Calculated properties

formula & symmetry & case & method & result \\
\hline
(001)-oriented Fe(TeO3)F surface & P21/c, monoclinic & outermost layer F, subsurface FeO & r²SCAN+U & outward relaxation of surface F atoms relative to the slab center 0.44 angstrom \\
(10-10)-oriented Ce3CuGeS7 surface & P63, hexagonal & outermost layer S, subsurface S and Ce & r²SCAN & outward relaxation of surface S atoms relative to the slab center -0.04 angstrom \\
rubidium hexafluorozirconate (Rb2ZrF6) & P-3m1, trigonal & (01-11)-oriented surface, outermost layer 2 F, subsurface F & r²SCAN & outward relaxation of surface F atoms relative to the slab center -0.08 angstrom \\
(001)-oriented chalcopyrite copper indium telluride surface & - & outermost layer a half layer of Te, subsurface CuIn & r²SCAN+rVV10 & outward relaxation of surface Te atoms relative to the slab center -0.09 angstrom \\